DFT results

r2SCAN meta-GGA run on ordered ZnTe₀.₂₅Se₀.₇₅ [R3m, no. 160] finished: bulk modulus = 60 GPa
AMSET (on r²SCAN's bands) run on Ag5 S4 Sb1 [Cc, no. 9], wavelength: 355, thickness: 2000, diameter: 50, bias: 3, gap: HSE06, bands: semilocal finished: mobility of electrons in the photodiode = 32.0 cm²/(V s), mobility of holes in the photodiode = 8.3 cm²/(V s)
r2SCAN meta-GGA run on Ga3 Ir1 Y3 [Cmcm, no. 63] finished: density = 7.43 g/cm³, energy above competing phases = 56 meV/atom, cohesive energy = 4.79 eV/atom, states at Fermi level = 0.62 per eV per atom
r²SCAN+U run on Cr4 O9 P2 [P2₁/c, no. 14] finished: net magnetic moment = 0.00 μB per atom